Calculated properties

[r²SCAN] Fe2NiPt [P4/mmm]: volume = 12.7 Å³ per atom
[rVV10] Bi4S2Sb2Te7 [P1]: volume = 33.5 Å³ per atom
[PET-OMat-S (machine-learned potential)] As2KRh2 [I4/mmm]: volume = 22.2 Å³ per atom
[r²SCAN] Ta3SiGe5 [C2]: volume = 15.8 Å³ per atom
[PBEsol] B2 CoTi [Pm-3m]: volume = 12.7 Å³ per atom
[PBEsol] BaBiGePt2 [P2_1/m]: volume = 22.9 Å³ per atom
[PBEsol] Ac4Cl5Co [Immm]: volume = 29.7 Å³ per atom
[PBEsol] AlGa3Ru2 [C2]: volume = 13.9 Å³ per atom
[PET-OMAD-S (machine-learned potential)] Au7Cu2 [P-62m]: volume = 15.9 Å³ per atom
[MACE-MPA-0 (machine-learned potential)] Co2Ni6Pt [C2/m]: volume = 11.6 Å³ per atom
[HSE06] Ca2Pd2TeSeO12 [C2]: volume = 12.4 Å³ per atom
[PET-MAD-S 1.6+D3(BJ) (machine-learned potential)] CaIn2STe3 [C2]: volume = 31.1 Å³ per atom
[PET-OMAD-S (machine-learned potential)] Ag3Cu4 [Cm]: volume = 13.7 Å³ per atom
[rVV10] Fe2NbTe3 [P2_1/m]: volume = 24.0 Å³ per atom
[r²SCAN] HfIn5Zn2Zr3 [Pm]: volume = 20.7 Å³ per atom
[r²SCAN] Ag2InO4Sc [P-3m1]: volume = 14.3 Å³ per atom